the gas-phase reaction ZnH(NEt2) → ZnH + NEt2; a collision-limit estimate on ωB97M-V//PBE0-D3(BJ) (remark: not checked against measurements; unsure, as CCSD(T) disagrees); log10 of an upper bound on the high-pressure rate constant in s⁻¹ (200 °C): -14.5; log10 of an upper bound on the high-pressure rate constant in s⁻¹ (300 °C): -8.8; log10 of an upper bound on the high-pressure rate constant in s⁻¹ (400 °C): -4.8
gas-phase reaction SnH3(NMe2) → SnH2(NMe2) + H; a collision-limit estimate on ωB97M(2)//PBE0-D3(BJ) (remark: not checked against measurements); log10 of an upper bound on the high-pressure rate constant in s⁻¹ (200 °C): -16.4; log10 of an upper bound on the high-pressure rate constant in s⁻¹ (300 °C): -10.6; log10 of an upper bound on the high-pressure rate constant in s⁻¹ (400 °C): -6.5